Calculated properties

Calculations on an O atom (bonded to 1 In and 2 Ga; 3.64 Å from the defect) at an O vacancy holding two H (charge +2; as one H on metal and a hydroxyl; the missing O was bonded to 3 Ga; nearest metals Ga at 1.8 Å, Ga at 2.1 Å, Ga at 2.1 Å, Ga at 3.1 Å and Ga at 3.6 Å) in indium gallium oxide (amorphous, 1 In per 5 Ga) with r2SCAN meta-GGA (remark: not checked against measurements; a learned potential made the glass; without the cell's charged background, about 0.2 eV higher per unit of positive charge; with the core hole its sign may differ) yield an initial-state O 1s binding-energy shift (relative to its element's mean in the defect-free film) of 0.55 eV and an initial-state O 1s binding-energy shift (relative to the same atom without the defect) of 0.70 eV.

With r2SCAN meta-GGA, we obtain for an O atom (bonded to 2 Ga and 1 Zn; 3.18 Å from the defect) at interstitial H (charge -1; as H on metal; nearest metals Zn at 1.6 Å, Zn at 1.8 Å, Zn at 3.1 Å, Zn at 3.2 Å and Ga at 3.3 Å) in gallium zinc oxide (amorphous, 1 Ga per 5 Zn) (remark: not checked against measurements; a learned potential made the glass; usually not the lowest form at this charge; without the cell's charged background, about 0.2 eV higher per unit of positive charge; with the core hole its sign may differ) an initial-state O 1s binding-energy shift (relative to its element's mean in the defect-free film) of 0.00 eV and an initial-state O 1s binding-energy shift (relative to the same atom without the defect) of -0.02 eV.